r2SCAN meta-GGA predicts that hexagonal intermetallic SrHgPb [P63mc] has an absorption cross section per particle volume (C_abs/V) for a small sphere immersed in water, 400 to 700 nm of 14 μm²/μm³ and an absorption cross section per particle volume (C_abs/V) for a small sphere immersed in water, 700 to 1350 nm of 2.6 μm²/μm³.

r2SCAN meta-GGA predicts that hexagonal intermetallic Au5Zn4 [P63/mcm] has an absorption cross section per particle volume (C_abs/V) for a small sphere immersed in water, 400 to 700 nm of 17 μm²/μm³ and an absorption cross section per particle volume (C_abs/V) for a small sphere immersed in water, 700 to 1350 nm of 2.1 μm²/μm³.

r2SCAN meta-GGA predicts that rhombohedral intermetallic CuGa12Al6 [R-3] has an absorption cross section per particle volume (C_abs/V) for a small sphere immersed in water, 400 to 700 nm of 6.0 μm²/μm³ and an absorption cross section per particle volume (C_abs/V) for a small sphere immersed in water, 700 to 1350 nm of 1.5 μm²/μm³.

r2SCAN meta-GGA predicts that tetragonal intermetallic Y2ScAl2 [P4/mbm] has an absorption cross section per particle volume (C_abs/V) for a small sphere immersed in water, 400 to 700 nm of 27 μm²/μm³ and an absorption cross section per particle volume (C_abs/V) for a small sphere immersed in water, 700 to 1350 nm of 5.8 μm²/μm³.

r2SCAN meta-GGA gives DyRuSi [Pnma] an absorption cross section per particle volume (C_abs/V) for a small sphere immersed in water, 400 to 700 nm of 13 μm²/μm³ and an absorption cross section per particle volume (C_abs/V) for a small sphere immersed in water, 700 to 1350 nm of 5.5 μm²/μm³.

r2SCAN meta-GGA gives cubic Hf3AuC (hafnium gold carbide) [Pm-3m] an absorption cross section per particle volume (C_abs/V) for a small sphere immersed in water, 400 to 700 nm of 9.6 μm²/μm³ and an absorption cross section per particle volume (C_abs/V) for a small sphere immersed in water, 700 to 1350 nm of 4.1 μm²/μm³.

r²SCAN+rVV10 gives SrBi3 [Pm-3m] an absorption cross section per particle volume (C_abs/V) for a small sphere immersed in water, 400 to 700 nm of 14 μm²/μm³ and an absorption cross section per particle volume (C_abs/V) for a small sphere immersed in water, 700 to 1350 nm of 2.8 μm²/μm³.

r2SCAN meta-GGA predicts that Ca2Pt9Ga6 [P6/mmm] has an absorption cross section per particle volume (C_abs/V) for a small sphere immersed in water, 400 to 700 nm of 19 μm²/μm³ and an absorption cross section per particle volume (C_abs/V) for a small sphere immersed in water, 700 to 1350 nm of 4.1 μm²/μm³.

r2SCAN meta-GGA gives SrCu4In2 [I4/mcm] an absorption cross section per particle volume (C_abs/V) for a small sphere immersed in water, 400 to 700 nm of 21 μm²/μm³ and an absorption cross section per particle volume (C_abs/V) for a small sphere immersed in water, 700 to 1350 nm of 6.1 μm²/μm³.

r2SCAN meta-GGA gives orthorhombic intermetallic MoNi2Ir [Pnma] an absorption cross section per particle volume (C_abs/V) for a small sphere immersed in water, 400 to 700 nm of 6.4 μm²/μm³ and an absorption cross section per particle volume (C_abs/V) for a small sphere immersed in water, 700 to 1350 nm of 2.8 μm²/μm³.

r2SCAN meta-GGA predicts that hexagonal ordered Zr0.5Ti0.5B2 [P6/mmm] has an absorption cross section per particle volume (C_abs/V) for a small sphere immersed in water, 400 to 700 nm of 15 μm²/μm³ and an absorption cross section per particle volume (C_abs/V) for a small sphere immersed in water, 700 to 1350 nm of 4.4 μm²/μm³.

r2SCAN meta-GGA predicts that cubic Rb2AgPdF6 (rubidium silver palladium fluoride) [Fm-3m] has an absorption cross section per particle volume (C_abs/V) for a small sphere immersed in water, 400 to 700 nm of 27 μm²/μm³ and an absorption cross section per particle volume (C_abs/V) for a small sphere immersed in water, 700 to 1350 nm of 14 μm²/μm³.

r2SCAN meta-GGA gives hexagonal intermetallic Mg3Pd [P63/mmc] an absorption cross section per particle volume (C_abs/V) for a small sphere immersed in water, 400 to 700 nm of 27 μm²/μm³ and an absorption cross section per particle volume (C_abs/V) for a small sphere immersed in water, 700 to 1350 nm of 2.6 μm²/μm³.

r2SCAN meta-GGA predicts that orthorhombic intermetallic Sr3Pd3Al8 [Immm] has an absorption cross section per particle volume (C_abs/V) for a small sphere immersed in water, 400 to 700 nm of 17 μm²/μm³ and an absorption cross section per particle volume (C_abs/V) for a small sphere immersed in water, 700 to 1350 nm of 4.9 μm²/μm³.

r2SCAN meta-GGA predicts that hexagonal Ba2Ca3Al3Ge4 (barium calcium aluminum germanide) [P-62m] has an absorption cross section per particle volume (C_abs/V) for a small sphere immersed in water, 400 to 700 nm of 11 μm²/μm³ and an absorption cross section per particle volume (C_abs/V) for a small sphere immersed in water, 700 to 1350 nm of 4.6 μm²/μm³.

r2SCAN meta-GGA predicts that orthorhombic intermetallic PdPt2Bi [Imma] has an absorption cross section per particle volume (C_abs/V) for a small sphere immersed in water, 400 to 700 nm of 11 μm²/μm³ and an absorption cross section per particle volume (C_abs/V) for a small sphere immersed in water, 700 to 1350 nm of 3.4 μm²/μm³.